{"compound": "GeO6Si2", "space_group": "Cm", "method": "r²SCAN+D3(BJ)", "remark": "doubtful: it includes the strain energy of another functional's geometry", "formation energy referenced to the C2/m phases of GeO2 and SiO2 [meV/atom]": 24.61}